Computed values

compound  space group  case  method  remark  vacuum work function [eV]  observed
indium gallium telluride (InGaTe)  No. 156  (11-20)-oriented surface, film 8.3 angstroms in thickness  TM  -  3.88  -
manganese gallium boride (MnGaB)  No. 65  (110)-oriented surface, film 8.3 angstroms in thickness  HSE06 hybrid DFT  doubtful  4.42  -
Ca-Ag-Zn-Ga compound CaAg4ZnGa2  No. 166  (10-10)-oriented surface, film 5.1 angstroms in thickness  r2SCAN meta-GGA  -  3.82  -
indium gallium antimonide (In2GaSb3)  No. 12  (001)-oriented surface, film 16.8 angstroms in thickness  HSE06 hybrid DFT  -  4.44  -
zirconium titanium tin sulfide (ZrTi2Sn2S10)  -  Bi substituting for S (Bi_S) (next to 3 Ti) in a sheet, 1 in every 30 substituted  r2SCAN meta-GGA  doubtful  5.52  -
Nb-W-Mo compound Nb2WMo6  No. 12  (100)-oriented surface, film 18.2 angstroms in thickness  DFT (PBEsol)  -  4.02  -
Ba-Ca compound Ba8Ca  No. 139  (100)-oriented surface, film 12.8 angstroms in thickness  r2SCAN+SOC  -  2.33  -
Ca-Ag-Ga compound CaAg2Ga  No. 62  (100)-oriented surface, film 11.6 angstroms in thickness  MS-B86bl  -  2.57  -
manganese iron silicide (MnFeSi)  No. 189  (10-10)-oriented surface, film 21.8 angstroms in thickness  HSE06 hybrid DFT  doubtful  4.32  -
Ba2NiO4  I4/mmm  (001) surface, 6.4 Å film  DFT-LDA  -  3.27  -
potassium ruthenium lead oxide (KRuPb2O6)  No. 14  (010)-oriented surface, film 12.5 angstroms in thickness  HSE06 hybrid DFT  doubtful  5.46  -
Ir2CoAl  -  (11-20) film, about 8 Å thick, with Ag for the outermost Al  DFT (PBEsol)  -  4.80  -
Ta-Ru-Co compound TaRuCo2  No. 139  (100)-oriented surface, film 7.4 angstroms in thickness  HSE06 hybrid DFT  -  4.36  -
MnCo4  I4/m  (110) surface, 11.6 Å film  HSE06 hybrid DFT  -  4.28  -
Mg-Au-Sn compound Mg4Au2Sn  No. 166  (0001)-oriented surface, film 7.7 angstroms in thickness  HSE06 hybrid DFT  -  3.30  -
ordered Mg0.5Zn0.5Sc(110) surface  No. 225  film 9.7 angstroms in thickness  BEEF-vdW  -  3.95  -
Mg-Pd-Ga-Al compound Mg4Pd2GaAl  No. 187  (11-20)-oriented surface, film 6.6 angstroms in thickness  DFT (PBEsol)  -  4.05  -
HfZr2Se3Te3  -  Sb substituting for Te (site 3 of 3) in a sheet, 1 in 9  HSE06 hybrid DFT  doubtful  5.42  -
AlB2-type ZrB2(10-11) surface  No. 191  film 8.6 angstroms in thickness  HSE06 hybrid DFT  -  4.22  ZrB2 (P6/mmm): work function 3.74 eV (298 K)
Sr-Ca-Zn compound Sr3Ca4Zn  No. 123  (110)-oriented surface, film 13.7 angstroms in thickness  BEEF-vdW  -  2.83  -
CrB-type ZrSi(100) surface  -  film 5.6 angstroms in thickness  DFT (PBEsol)  -  3.92  -
Sr-Au-Ag compound SrAuAg  No. 62  (110)-oriented surface, film 6.0 angstroms in thickness  r2SCAN meta-GGA  -  3.42  -
chromium palladium telluride (Cr2PdTe6)  -  free-standing 2D crystal  r2SCAN+rVV10  -  5.36  -
vanadium ruthenium silicide (VRu3Si2)  No. 123  (110)-oriented surface, film 8.2 angstroms in thickness  DFT (PBEsol)  -  4.75  -